DFT results

Within r²SCAN, the (03-32) surface of In2TeO6 (space group P321) is found to have a surface energy σ of 1.39 J m-2.

A (11-24) slab of hexagonal calcium gold phosphide (CaAuP) (space group P63/mmc, hexagonal) was studied in r²SCAN, where its surface energy σ equals 0.79 J m-2.

A (21-31) slab of hexagonal niobium chromium silicide (NbCrSi) (space group P-62m, hexagonal) was studied in r²SCAN, where its surface energy σ equals 2.40 J m-2.

Within r²SCAN, a (105) slab of orthorhombic lanthanum bismuth selenide (La5Bi4Se) (space group Immm, orthorhombic) is found to have a surface energy σ of 0.50 J m-2.

Within r²SCAN, a (100) slab of tetragonal calcium tin oxide (Ca5Sn3O) (space group I4/mcm, tetragonal) is found to have a surface energy σ of 0.66 J m-2.

Within r²SCAN, the (510) surface of Ti5N2 (space group C2/c) is found to have a surface energy σ of 2.28 J m-2.

Within r2SCAN+rVV10, the (001) surface of In11S16 (space group P-4m2) is found to have a surface energy σ of 0.40 J m-2.

Within r²SCAN, a (10-2) slab of monoclinic rubidium gallium iodide (RbGaI3) (space group P21/c, monoclinic) is found to have a surface energy σ of 0.07 J m-2.